First-principles data

reaction Ru(tmm)(CO)3* + O* → Ru(CH2C(CH)CH2)(CO)3* + OH* on Ru(10-11), tmm: trimethylenemethane by harmonic transition-state theory on RPBE//rev-vdW-DF2 -> log10 of the forward rate constant in s⁻¹ at 200 °C, per site at unit coverages -0.7, log10 of the forward rate constant in s⁻¹ at 300 °C, per site at unit coverages 1.7, log10 of the forward rate constant in s⁻¹ at 400 °C, per site at unit coverages 3.5, log10 of the reverse reaction rate per site in s⁻¹ at unit coverages and 300 °C 0.2
O-transfer step from adsorbed MoOCl₂ to the Mo(111) surface, MoOCl₂* → MoCl₂* + O* by harmonic transition-state theory on optB88-vdW//rev-vdW-DF2 (remark: the same calculation in rev-vdW-DF2 missed its lab check on barriers) -> 200 °C forward rate constant, log10(k/s⁻¹) 6.8, 300 °C forward rate constant, log10(k/s⁻¹) 8.0, 400 °C forward rate constant, log10(k/s⁻¹) 8.8, log10 of the reverse reaction rate per site in s⁻¹ at unit coverages and 300 °C 7.8